Simulation summary

Q: What does PBEsol on rescaled r2SCAN geometries give for (111) cleavage of cubic lithium fluoride (LiF) (space group Fm3̄m) (cut between atomic planes 1.15 Å apart, with Li outermost on one side and F on the other) (remark: not checked against measurements; may be of another magnetic state)?
A: The peak traction (in rigid separation, estimated at r2SCAN's peak opening) is 43.9 GPa.